Computed values

amorphous SiO2 with 4.1×10¹⁴ OH/cm², reaction O-H* + Ru(tmm)(CO)3 → O-Ru(CO)3(tmm·H)* (Ru(tmm)(CO)3 = tricarbonyl(trimethylenemethane)ruthenium) at a full inhibitor layer of HCOOH (bound by HCOOH + OH* → CHO2* + H2O; 4.1 per nm²), less one molecule per cell,, 1.45 nm² slab cell, gas phase at 10 Pa | transition-state theory on HSE06-D3(BJ)//r²SCAN+rVV10 (remark: not checked against measurements; one patch of a glass that a learned potential made; the slab has a lower form; with estimated vibrations) | Arrhenius activation energy of the reaction from the adsorbed state (250 °C) 1.31 eV | log10 of the rate constant of the reaction from the adsorbed state in s⁻¹ (250 °C) -0.7 | log10 of the reverse rate constant in s⁻¹ (250 °C) 6.3 | log10 of the forward rate per site in s⁻¹, ignoring the reverse reaction (250 °C) -9.5